Computed values

formula; case; method; remark; result
aqueous Si(OH)₃-F + H₃PO₄ reaction (Si-F cleavage); extra explicit waters: 3, etchant: 1 M, mechanism: associative; ωB97M-V/C-PCM//B3LYP-D4; this method missed its lab check; Gibbs free energy of the intermediate (adduct) relative to the separated reactants at 25 °C 10.3 kJ/mol
oxidation of the Ge–Se bond in the GeSe cluster model GeH₂(OH)-SeGeH₃ by Br₂ in aqueous solution; 3 extra explicit H2O, [etchant] = 1 M, multistep oxidation pathway; ωB97M-V/C-PCM//B3LYP-D4; this method missed its lab check; "Gibbs energy of the uncleaved intermediate referenced to infinitely separated reactants at 25 °C 17.2 kJ/mol; ΔG of the product complex vs. separated reactants (25 °C) -70.5 kJ/mol"
the aqueous oxidation of the Si-H bond of Si(OSiH3)2(SiH3)-H (a cluster model of silicon's native oxide) by H2SO5; 3 further explicit waters, etchant at 1 mol/L, its parts already together, multistep oxidation; ωB97M-V/SMD//B3LYP-D4; "this method missed its lab check; a structure keeps a stray imaginary mode"; Gibbs free energy of the intermediate (adduct) relative to the separated reactants at 25 °C 61.3 kJ/mol
the aqueous cleavage of the Si-O bond of SiH-O at a corner of the cage Si4O6, whose other corners bear H (a cluster model of hydrogen silsesquioxane) by H3PO4; 3 further explicit waters, etchant at 1 mol/L, associative path; ωB97M-V/C-PCM//B3LYP-D4; this method missed its lab check; Gibbs free energy of the intermediate (adduct) relative to the separated reactants at 25 °C 26.4 kJ/mol
wet-etch step in which HBr in water breaks the Ta-O bond of the Ta₂O₅ cluster model TaO(OH)₂-OTaO(OH)₂; via initial addition of the incoming ligand to the metal, 1 M etchant as a preformed complex, 3 added explicit waters; ωB97M-V/C-PCM//B3LYP-D4; "this method missed its lab check; includes the metal's uptake of water; the metal may hold too few waters; forms with a further bridge, which can be much lower, were left out"; free energy at 25 °C of the intermediate with the bond unbroken and a new non-aqua ligand on the metal centre, relative to the isolated reactants -132.5 kJ/mol
aqueous-phase Si–Br bond breaking by F⁻ attack on a Si(SiH₃)₃–Br cluster representing silicon after halogen etching; extra explicit waters: 4, etchant: 1 M, mechanism: associative; PBE0-D3(BJ)/SMD//B3LYP-D4; this method missed its lab check; "Gibbs free energy of the intermediate (adduct) relative to the separated reactants at 25 °C -28.4 kJ/mol; ΔG of the product complex vs. separated reactants (25 °C) -33.7 kJ/mol"
cleavage of the Si–Si bond in the Si cluster model SiH₂(SiH₃)-SiH₃ by HF in water; etchant 1 mol dm⁻³, 1 additional explicit solvent water, associative mechanism; ωB97M-V/SMD//B3LYP-D4; "this method missed its lab check; a structure keeps a stray imaginary mode"; Gibbs free energy of the intermediate (adduct) relative to the separated reactants at 25 °C 135.4 kJ/mol
the aqueous cleavage of the Si-O bond of Si(OSiH3)3-OH (a cluster model of SiO2) by F⁻; 3 further explicit waters, etchant at 1 mol/L, associative path; ωB97M-V/SMD//B3LYP-D4; this method missed its lab check; "Gibbs free energy of the intermediate (adduct) relative to the separated reactants at 25 °C 23.6 kJ/mol; ΔG of the product complex vs. separated reactants (25 °C) 84.0 kJ/mol"